First-principles data

[transition-state theory with Eckart tunneling on ωB97M-V//ωB97X-D3(BJ)] gas-phase reaction of MoI4 with H2 giving the oxidative-addition product MoH2I4 (remark: this method missed its lab check on rates; in ωB97M-V at 300 °C it's limited by the product's own Gibbs energy, so only an upper bound; needs a change of spin, so may be far slower; may be far slower at low pressure; a path in another spin may be far faster; the path was sought to a higher form of the product, so it may be slower): log10 of the reaction probability per collision (100 °C, singlet path, high-pressure limit) = -20.2, log10 of the reaction probability per collision (200 °C, singlet path, high-pressure limit) = -16.6, log10 of the reaction probability per collision (300 °C, singlet path, high-pressure limit) = -14.3, log10 of the reaction probability per collision (400 °C, singlet path, high-pressure limit) = -12.6
[DFT (r2SCAN)] alpha-BeO, F_O–B_Be, charge state 0, C1 symmetry: bond length B-O (the shortest at the defect) = 1.463 Å, mean distance from F to 3 Be neighbours (for the defect's F) = 1.697 Å, net spin moment = 0 μB
[BEEF-vdW on rev-vdW-DF2 geometries] bare tetragonal SrTiO3(001), TiO2-ended, ordered monolayer of the amine C18H39N (R-NH2 → RNH2*, R = octadecyl), 4.95 molecules per nm², 3 per cell (remark: this kind of calculation missed its lab check; such changes were mostly too negative): change in work function on coating (the step in the vacuum level, with no band bending) = -2.67 eV
[rev-vdW-DF2] hydroxylated α-Al2O3(0001) slab bearing 15.3 bridging OH per square nanometer of surface, band of the antisymmetric deformation of CH3 bonded to Si (6 modes per cell) at the reacting site before the step O-SiMe3* + ZnEt2 → O-ZnEt* + SiMe3Et (earlier: SiMe3(NMe2) binds at O-H and loses NMe2 as HNMe2), 1.4 nm² per periodic cell (remark: not checked against measurements): infrared intensity (per cell, field normal to the surface) = 9.1 km/mol
[RPBE//rev-vdW-DF2] the reaction HCOOH* → HCO* + OH* on Ir(211) precovered with 1.6 (EtCp) per nm², 1.82 nm² cell (remark: not checked against measurements): reaction energy (each species adsorbed separately) = -0.77 eV
[DFT (LDA)] monoclinic (P21/c) Hf0.5Zr0.5O2 with Gd on 12.5% of cation sites and F on 6.25% of anion sites, fully relaxed, single Hf14Zr14Gd4O60F4 SQS (remark: not checked against measurements): energy relative to the polar Pca21 phase = -31.7 meV per formula unit
[r²SCAN+rVV10] strontium and tungsten co-doped Hf0.5Zr0.5O2, monoclinic P21/c polymorph, 6.25% and 6.25% of cation sites respectively, fully relaxed, single Hf14Zr14Sr2W2O64 SQS: effective coordination number of Sr = 6.7, mean bond length of Sr = 2.371 Å, effective coordination number of Hf = 6.6, mean bond length of Hf = 2.126 Å, effective coordination number of Zr = 6.6, mean bond length of Zr = 2.140 Å
[DD-r²SCAN] HfZrO4 [Pc], Ta on Hf's site next to a vacancy of O, an ordered alloy, in its lowest form at each charge (remark: not checked against measurements): relaxation volume (charge +3, Fermi level at the valence band top) = -0.4 Å³, relaxation volume (charge +3, Fermi level at the conduction band bottom) = 6.1 Å³, slope of the formation energy with tensile biaxial strain in the (001) plane (charge +3, Fermi level at the valence band top) = -75 meV/%, slope of the formation energy with tensile strain under uniaxial stress along [100] (charge +3, Fermi level at the valence band top) = -71 meV/%